Calculated properties

NaZn$_2$GaO$_4$ (space group I$\bar{4}$2m) / r2SCAN meta-GGA / average volume per atom 12.2 Å^3/atom
BCN (space group P3m1) / r2SCAN meta-GGA / average volume per atom 5.8 Å^3/atom
elpasolite-type K$_2$LiFeF$_6$ / r2SCAN+U, Reuss's bound at 300 K / bulk modulus at room temperature (Reuss average, r2SCAN+U) 46.2 GPa
MgS2 (space group Pnnm) / r2SCAN meta-GGA / net magnetic moment μ 0.00 μB per atom